Computed values

When Zr₈N₃O₂ (C2/m) is calculated with HSE12s, the density of electronic states g(E) within roughly 0.4 eV on either side of the Fermi level is 0.387 states/eV per atom. We ran r2SCAN+SOC on the neutral arsenic vacancy (VAs) in B₆N₃P₂As (P3m1) (48-atom supercell) and found that its density of electronic states g(E) within roughly 0.4 eV on either side of the Fermi level is 0.075 states/eV per atom. When Sc₂SbBi (P6₃/mmc) is calculated with r2SCAN+SOC (remark: doubtful), the density of electronic states g(E) within roughly 0.4 eV on either side of the Fermi level is 0.235 states/eV per atom. When oxygen substituting for boron (OB) in Hf₄BC₃ (Pm3̄m) (1/4 substitution) is calculated with r2SCAN meta-GGA, the density of electronic states g(E) within roughly 0.4 eV on either side of the Fermi level is 0.176 states/eV per atom. When the neutral carbon vacancy (VC) in Zr₄ZnC₂Bi (P6̄m2) (32-atom supercell) is calculated with HSEsol, the density of electronic states g(E) within roughly 0.4 eV on either side of the Fermi level is 0.439 states/eV per atom. When La₂Ir₃AgGa₄ (P4̄m2) is calculated with r2SCAN+rVV10, the density of electronic states g(E) within roughly 0.4 eV on either side of the Fermi level is 0.660 states/eV per atom. When L12 TaCo₃ is calculated with DFT-LDA, the density of electronic states g(E) within roughly 0.4 eV on either side of the Fermi level is 1.160 states/eV per atom. When Sc₃N₂ (R3̄m) is calculated with vdW-DF-cx, the density of electronic states g(E) within roughly 0.4 eV on either side of the Fermi level is 0.593 states/eV per atom. We ran DFT (PBEsol) on Be₄HfZr (C2/m) and found that its density of electronic states g(E) within roughly 0.4 eV on either side of the Fermi level is 0.633 states/eV per atom and its formation energy referenced to the P6/mmm phases of Be₂Hf and Be₂Zr is 0.354 meV atom⁻¹. We ran DFT-LDA on D019 MoCo₃ and found that its density of electronic states g(E) within roughly 0.4 eV on either side of the Fermi level is 1.016 states/eV per atom, its spin polarization P close to the Fermi level is -1.68 % and its maximum site-projected spin moment is 0.193 μB. We ran r2SCAN+rVV10 on selenium substituting for phosphorus (SeP) in trimolybdenum phosphide (I4̄2m) (with 25% selenium) and found that its density of electronic states g(E) within roughly 0.4 eV on either side of the Fermi level is 0.690 states/eV per atom. When neutral interstitial magnesium (Mgᵢ) in SrMgPd₅P₂ (P4/mmm) (36-atom supercell) is calculated with HSE06 hybrid DFT, the density of electronic states g(E) within roughly 0.4 eV on either side of the Fermi level is 0.201 states/eV per atom. When Hf₃ZrCo₂ (Pmc2₁) is calculated with BEEF-vdW, the density of electronic states g(E) within roughly 0.4 eV on either side of the Fermi level is 0.800 states/eV per atom. We ran vdW-DF3-opt1 on sulfur substituting for antimony (SSb) (site 2 of 2) in trizinc diantimonide (P1̄) (1/12 substitution) and found that its density of electronic states g(E) within roughly 0.4 eV on either side of the Fermi level is 0.131 states/eV per atom. We ran vdW-DF-C09 on a neutral Zn-on-Al antisite in LaPd4ZnAl2 (R-3m) (32-atom cell) and found that its density of electronic states g(E) within roughly 0.4 eV on either side of the Fermi level is 0.474 states/eV per atom. We ran HSE12s on neutral interstitial nitrogen (Nᵢ) in dihafnium nitride (Pnnm) (24-atom supercell) and found that its density of electronic states g(E) within roughly 0.4 eV on either side of the Fermi level is 0.318 states/eV per atom.